First-principles data

ωB97X-D3(BJ) predicts that gaseous Ge(OEt)4 (name: tetraethoxygermane) has a Ge-O distance (center to ligand) of 1.755 Å, a smallest O-Ge-O angle of 106 degrees and a largest O-Ge-O angle of 117 degrees.
ωB97M-V//ωB97X-D3(BJ) gives the gas-phase dissociative ionization e⁻ + GaMe3(OMe2) → GaMe3⁺ + Me2O + 2 e⁻ (remark: not checked against measurements) a thermochemical threshold energy at 0 K of 9.11 eV.
HSE06 hybrid DFT predicts that interstitial oxygen in amorphous indium gallium zinc oxide (In:Ga:Zn = 4:2:3) (at a site where it rests at charge 0 as a peroxide ion, with O bonded to Zn at 1.91 Å, Zn at 2.05 Å, and O bonded to In at 2.13 Å, In at 2.28 Å, In at 2.52 Å) (remark: a learned potential made the glass; not checked against measurements, and a related check on crystals missed; a single hole may be bound too weakly; one site in one model) has a transition level below conduction band (0/-1) of -0.48 eV, a transition level below conduction band (-1/-2) of 1.06 eV, a transition level above valence band (0/-1) of 2.57 eV and a transition level above valence band (-1/-2) of 1.03 eV.
HSE06-D3(BJ)//r²SCAN+rVV10 predicts that the reaction N-H* + MoCl5 → N-MoCl4* + HCl on amorphous Si2N2O with 1.7 NH2, 3.4 OH and 3.4 NH per nm² (1.18 nm² cell) (remark: r2SCAN+rVV10 missed its lab check on barriers; includes a surface proton's move; its edge-sharing tetrahedra may be unusually reactive; one patch of a glass that a learned potential made; the slab has a lower form) has an activation barrier (from the adsorbed state) of 1.01 eV.